{"formula": "Sr2NiRhGa4", "sg": "Amm2", "xc": "DFT (r2SCAN)", "enthalpy of formation [eV atom⁻¹]": -0.6}
{"formula": "orthorhombic SrLaAu2", "sg": "Amm2", "xc": "DFT (r2SCAN)", "enthalpy of formation [eV atom⁻¹]": -0.8}